DFT results

crystal  case  method  Sc–Br separation for the bond that undergoes scission in the reaction [Å]  scandium-bromine bond order from Mayer analysis for the bond that the reaction breaks  In–C separation for the bond that undergoes scission in the reaction [Å]  indium-carbon bond order from Mayer analysis for the bond that the reaction breaks  Sc-C internuclear distance for the bond formed in going from reactants to products [Å]  Mayer bond order (MBO) of the Sc–C bond created during the reaction
product complex (PC) for the ligand exchange ScBr3(g) + In(CH3)3(g) → Sc(CH3)Br2(g) + In(CH3)2Br(g)  calculated as a singlet  ωB97X-D3(BJ)  2.57  0.67  5.29  0.00  2.13  1.15